Calculated properties

When N vacancy in Sr2CaBN3 (space group P4/mmm) (site 1a at 0 0 0) is calculated with r²SCAN with HSE06 band edges (remark: further charges may be stable), the ZPL energy for hole capture by the +1 charge state is 1.32 eV, the E<sub>rel</sub> (h⁺ capture at q = +1) is 0.48 eV, the mean energy of the phonons coupled to hole capture by a centre of charge +1 is 41 meV, the Huang–Rhys factor (lower bound) for hole capture in the +1 charge state is 11.6, the classical energy barrier for hole capture by multiphonon emission at charge +1 is 0.37 eV and the peak emission energy E<sub>em</sub> for hole capture at charge +1 (if radiative) is 0.84 eV.

We ran r²SCAN with HSE06 band edges on O vacancy in La2MgNiO6 (space group R-3) (remark: further charges may be stable) and found that its no-phonon line energy for electron trapping by the defect in charge state +2 is 1.63 eV, its relaxation energy for electron capture in charge state +2 is 0.63 eV, its mean energy of the phonons coupled to electron capture by a center of charge +2 is 66 meV, its lower bound on the Huang–Rhys factor S for electron capture in charge state +2 is 9.5, its classical ΔE<sub>b</sub> for nonradiative electron capture at charge +2 is 0.40 eV and its luminescence peak if a centre of charge +2 captures an electron radiatively is 1.00 eV.

We ran DD-RSH-CAM on the point defect C<sub>Al</sub> in w-AlN and found that its ZPL energy for hole capture by the 0 charge state is 4.53 eV, its E<sub>rel</sub> (h⁺ capture at q = 0) is 1.40 eV, its mean energy of the phonons coupled to hole capture by a centre of charge 0 is 80 meV, its Huang–Rhys factor (lower bound) for hole capture in the 0 charge state is 17.6, its classical energy barrier for hole capture by multiphonon emission at charge 0 is 1.74 eV and its peak emission energy E<sub>em</sub> for hole capture at charge 0 (if radiative) is 3.12 eV.

When the point defect As<sub>i</sub> in leiteite (ZnAs<sub>2</sub>O<sub>4</sub>) is calculated with r²SCAN+rVV10 with HSE06 band edges, the ZPL energy for hole capture by the 0 charge state is 2.51 eV, the E<sub>rel</sub> (h⁺ capture at q = 0) is 1.73 eV, the mean energy of the phonons coupled to hole capture by a centre of charge 0 is 26 meV, the classical energy barrier for hole capture by multiphonon emission at charge 0 is 0.09 eV, the peak emission energy E<sub>em</sub> for hole capture at charge 0 (if radiative) is 0.78 eV and the emission linewidth at 300 K for hole capture by the 0 charge state is 0.73 eV.